Computed values

monoclinic LiMn2Al8 [Cm] by r²SCAN => elongation of the equilibrium shape 1.02, flatness of the equilibrium shape 1.1, share of the equilibrium shape on its main form of face 21 %, mean surface energy of the equilibrium shape 1.17 J/m², formation energy of a 5 nm particle -0.027 eV per atom, sphericity of the equilibrium shape 0.94
orthorhombic Nb5B6 [Cmmm], dilute Si impurity by r²SCAN => heat of solution of Si on B's site 0.67 eV, heat of solution of Si on B's site at saturation 1.10 eV, change of volume by one atom of Si on B's site 7.8 Å³